First-principles data

Crystal, Space group, Case, Method, Remark, Result
Hf2MoPtSi2, Pmn21, -, PET-MAD-S 1.6 (machine-learned potential), -, shear modulus (VRH average) 99.20 GPa; VRH Young's modulus 250.7 GPa; Poisson's ratio from the Hill-averaged bulk and shear moduli 0.264; polycrystalline longitudinal sound velocity 5.090 km s⁻¹; polycrystalline transverse sound velocity 2.883 km s⁻¹; Debye temperature ΘD from the average sound velocity 376.2 K
scandium oxybromide, -, "neutral vacancy on the Br sublattice in a sheet, supercell of 24 atoms", HSE12, -, ionization potential (IP) 4.6 eV
NiSr₂Ge₂, C2/m, "neutral vacancy on the Ni sublattice, supercell of 30 atoms", HSE06 hybrid DFT, -, average DOS within approximately ±0.4 eV of the Fermi level 0.440 states/eV per atom
Sc2SnN, P63/mmc, "(11-20) surface, 6.5 Å film", DFT-LDA, -, average DOS within approximately ±0.2 eV of the Fermi level 0.712 states/eV per atom
VTi₃Ge₄Si₄, C2, "neutral vacancy on the Ge sublattice (next to 3 Ge, 2 Si, 2 Ti and 3 V), supercell of 36 atoms", HSE06 hybrid DFT, -, average DOS within approximately ±0.4 eV of the Fermi level 0.322 states/eV per atom
SnPtSc₂, P2₁/m, -, MGGAC, -, average DOS within approximately ±0.2 eV of the Fermi level 0.197 states/eV per atom
Hf3GeN2, P63/mmc, "neutral Hf vacancy (6-fold site), 48-atom cell, from the pure elements", r2SCAN meta-GGA, doubtful, defect formation energy 2.5 eV
Zn4SnPbTe8, Amm2, -, DFT-LDA, doubtful: it includes the strain energy of another functional's geometry, "energy of mixing ΔE_mix (reference states: Zn₂PbTe₄ and Zn₂SnTe₄, both in space group I4̄2m) 3.566 meV per atom"